Simulation summary

Within ωB97M-V//ωB97X-D3(BJ), dissociative electron ionisation of an isolated GeBr molecule into Ge⁺, neutral Br and 2 outgoing electrons (remark: not checked against measurements) is found to have a minimum energy thermochemically required for the reaction at 0 K of 11.08 eV.
A Taᵢ center in boron nitride (space group F4̄3m) was studied in DFT-r2SCAN, where its nearest-neighbor Ta-N distance (charge state +3) equals 1.84 Å, its nearest-neighbor Ta-N distance (charge state +2) equals 1.83 Å, its nearest-neighbor Ta-N distance (charge state +1) equals 1.85 Å and its nearest-neighbor Ta-B distance (charge state -1) equals 1.90 Å.
the gas-phase dissociative ionization e⁻ + MeCH=NH → CH3CNH⁺ + H + 2 e⁻ (parent molecule: ethanimine) was studied in B2GP-PLYP-D3(BJ)//ωB97X-D3(BJ) (remark: this method's mean absolute error is over its lab check's limit), where its minimum energy thermochemically required for the reaction at 0 K equals 10.11 eV.
Within optB88-vdW//rev-vdW-DF2, the reaction CH2CHCHC* → CHCHCHC* + H* on Si-terminated CoSi2(111) (remark: not checked against measurements) is found to have a ΔrE for separately adsorbed species of -0.04 eV.
Within PBEsol on HSE06 geometries, Oᵢ-C_Si in β-silicon nitride (spin-1/2 center with charge -1 and roughly C1 symmetry) (remark: this charge is never the stable one) is found to have a total spin population on the C atoms of 0.00 electrons, a total spin population on the N atoms of 0.97 electrons, a total spin population on the O atoms of 0.00 electrons and a total spin population on the Si atoms of 0.03 electrons.
Within PBE0-D3(BJ) on r2SCAN+rVV10 geometries, one NH3 molecule in organosilica glass (SiCOH) with Si:CH3 = 3:1 (model composition Si₃₀C₁₀O₅₅H₃₀) (lowest-energy solute site in one amorphous cell, centred 2.8 Å from the nearest atom of the solute-free host, minimum solute–host separation r(H–O) = 2.44 Å) (remark: not checked against measurements; the glass is a bond-switching model) is found to have an E(host + dissolved gas) − E(host) − E(free gas) of -0.41 eV.
A Va_O center in bixbyite yttria (charge +1, spin 1/2, about C1 symmetry, nucleus: O with 4 Y at 2.24 to 2.34 Å, 4.54 Å from the atom with the most spin) was studied in r2SCAN on HSE06 geometries, where its ¹⁷O nuclear quadrupole coupling e²Qq/h equals 0.68 MHz and its net unpaired spin inside the atomic Voronoi polyhedron equals 0.033 electrons.
the aqueous cleavage of the Ge-H bond of Ge(SiH3)F2-H (a cluster model of SiGe) by F⁻ (3 further explicit waters, etchant at 1 mol/L, associative path) was studied in PBE0-D3(BJ)/SMD//B3LYP-D4 (remark: this method missed its lab check; no saddle was found, so a constrained structure stands in for it; in ωB97M-V/SMD it lies below a neighboring minimum, so is no barrier from that side), where its activation free energy from the separated reactants to the first transition state (Ge–F bond formation) at 25 °C equals 32.8 kJ/mol.
Within r2SCAN+rVV10, calcium and tantalum co-doped AlN, hexagonal BN-like polymorph with planarity enforced, 25% and 12.5% of cation sites respectively (stress-free, Al₃₀Ca₁₂Ta₆N₄₈ SQS supercell, one configuration) is found to have a V per cation of 23.54 Å3 and a c-to-a ratio of 1.225.
Within r2SCAN+rVV10, one He atom in low-density non-crystalline SiO₂ (static, min.-energy site, 1 cell, d(center–nearest atom) = 3.08 Å in pristine glass, min. contact d(He···O) = 3.09 Å) (remark: the glass is a bond-switching model) is found to have a maximum guest harmonic frequency in the frozen-host approximation of 100 cm-1 and a harmonic wavenumber ν̃ of the 2nd highest guest mode in a rigid glass matrix of 70 cm-1.
rutile TiO2 with 2 Al for Ti and 1 O vacancy in 16 formula units (lowest arrangement found, (110) film clamped to the lattice of IrO2, space group Cm, the ideal rutile cell's axes a ≤ b) was studied in DFT-PBEsol (remark: the same calculation in r2SCAN+rVV10 missed its lab check; the rutile cell can't hold a distortion that may lower it; for one orientation of the dopants; the cell is polar, so this may be a frozen ferroelectric's response; r2SCAN+rVV10 missed a lab check of how strain shifts anatase's soft mode; undoped rutile TiO2 comes out much too soft), where its polar soft-mode frequency ωSM along a equals 63 cm-1, its soft-mode frequency (E ∥ b) equals 63 cm-1, its soft-mode frequency ωs in the c direction equals 86 cm-1, its fractional soft-mode contribution to ε_ion along a equals 0.14, its ratio of the soft-mode dielectric strength to the ionic permittivity along b equals 0.14 and its fraction of the c-axis ionic permittivity due to the soft mode equals 0.18.
An O atom (bonded to 2 In and 1 Ga at 1.82 to 2.14 Å) in amorphous InGaZnO4 of low density (5.24 g/cm³) (defect-free, quenched sample 7) was studied in LAK on r2SCAN geometries (remark: such values missed their lab check; a learned potential made the glass), where its ¹⁷O C_Q equals 5.43 MHz.